First-principles data

DFT-r2SCAN run on tetragonal Sc5GeTe4 in No. 87 finished: plasma energy ħω_p = 3.23 eV, v_F,rms = 3.89 ×10⁵ m/s, ρλ = 19.8 ×10⁻¹⁶ Ω m², minimum plasma frequency = 2.85 eV, Drude plasma energy (maximum over directions) = 3.88 eV, product of resistivity and electron mean free path along the most favourable axis = 15.9 ×10⁻¹⁶ Ω m²
DFT-r2SCAN run on tetragonal Ba2Zn4InSn3 in No. 115 finished: plasma energy ħω_p = 3.86 eV, v_F,rms = 7.54 ×10⁵ m/s, ρλ = 28.6 ×10⁻¹⁶ Ω m², minimum plasma frequency = 1.66 eV, Drude plasma energy (maximum over directions) = 4.58 eV, product of resistivity and electron mean free path along the most favourable axis = 21.3 ×10⁻¹⁶ Ω m²
DFT-r2SCAN run on Cr2MnGa in Imm2 finished: plasma energy ħω_p = 2.91 eV, v_F,rms = 3.08 ×10⁵ m/s, ρλ = 18.7 ×10⁻¹⁶ Ω m², minimum plasma frequency = 1.47 eV, Drude plasma energy (maximum over directions) = 4.31 eV, product of resistivity and electron mean free path along the most favourable axis = 8.96 ×10⁻¹⁶ Ω m²
DFT-r2SCAN run on tetragonal Zr5Mn4In in No. 123 finished: plasma energy ħω_p = 3.31 eV, v_F,rms = 3.51 ×10⁵ m/s, ρλ = 17.1 ×10⁻¹⁶ Ω m², minimum plasma frequency = 1.17 eV, Drude plasma energy (maximum over directions) = 3.97 eV, product of resistivity and electron mean free path along the most favourable axis = 12.1 ×10⁻¹⁶ Ω m²
r2SCAN+rVV10 run on tetragonal La2GeSe in No. 123 finished: plasma energy ħω_p = 2.31 eV, v_F,rms = 5.10 ×10⁵ m/s, ρλ = 49.6 ×10⁻¹⁶ Ω m², minimum plasma frequency = 2.18 eV, Drude plasma energy (maximum over directions) = 2.37 eV, product of resistivity and electron mean free path along the most favourable axis = 49.0 ×10⁻¹⁶ Ω m²
DFT-r2SCAN run on HfTiZn2 in P4/mmm finished: plasma energy ħω_p = 2.19 eV, v_F,rms = 3.57 ×10⁵ m/s, ρλ = 38.2 ×10⁻¹⁶ Ω m², minimum plasma frequency = 2.15 eV, Drude plasma energy (maximum over directions) = 2.22 eV, product of resistivity and electron mean free path along the most favourable axis = 37.9 ×10⁻¹⁶ Ω m²
DFT-r2SCAN run on rhombohedral YMgZr2Ir4 in No. 166 finished: plasma energy ħω_p = 4.50 eV, v_F,rms = 6.04 ×10⁵ m/s, ρλ = 15.6 ×10⁻¹⁶ Ω m², minimum plasma frequency = 4.47 eV, Drude plasma energy (maximum over directions) = 4.52 eV, product of resistivity and electron mean free path along the most favourable axis = 15.5 ×10⁻¹⁶ Ω m²
DFT-r2SCAN run on tetragonal Hf2Mn2Al in No. 127 finished: plasma energy ħω_p = 3.85 eV, v_F,rms = 4.02 ×10⁵ m/s, ρλ = 14.5 ×10⁻¹⁶ Ω m², minimum plasma frequency = 3.13 eV, Drude plasma energy (maximum over directions) = 4.99 eV, product of resistivity and electron mean free path along the most favourable axis = 9.32 ×10⁻¹⁶ Ω m²
DFT-r2SCAN run on Ru2AlGe in P4/mmm finished: plasma energy ħω_p = 6.43 eV, v_F,rms = 6.73 ×10⁵ m/s, ρλ = 9.74 ×10⁻¹⁶ Ω m², minimum plasma frequency = 6.07 eV, Drude plasma energy (maximum over directions) = 6.61 eV, product of resistivity and electron mean free path along the most favourable axis = 9.36 ×10⁻¹⁶ Ω m²
DFT-r2SCAN run on monoclinic DyFeGe2 in No. 11 finished: plasma energy ħω_p = 2.87 eV, v_F,rms = 3.47 ×10⁵ m/s, ρλ = 22.0 ×10⁻¹⁶ Ω m², minimum plasma frequency = 1.84 eV, Drude plasma energy (maximum over directions) = 3.87 eV, product of resistivity and electron mean free path along the most favourable axis = 12.2 ×10⁻¹⁶ Ω m²
DFT-r2SCAN run on tetragonal TaMn2Pt in No. 123 finished: plasma energy ħω_p = 3.86 eV, v_F,rms = 4.22 ×10⁵ m/s, ρλ = 17.0 ×10⁻¹⁶ Ω m², minimum plasma frequency = 3.61 eV, Drude plasma energy (maximum over directions) = 4.31 eV, product of resistivity and electron mean free path along the most favourable axis = 13.8 ×10⁻¹⁶ Ω m²
DFT-r2SCAN run on tetragonal Ti2Pt9Sb in No. 123 finished: plasma energy ħω_p = 2.26 eV, v_F,rms = 2.28 ×10⁵ m/s, ρλ = 24.0 ×10⁻¹⁶ Ω m², minimum plasma frequency = 1.70 eV, Drude plasma energy (maximum over directions) = 2.50 eV, product of resistivity and electron mean free path along the most favourable axis = 19.6 ×10⁻¹⁶ Ω m²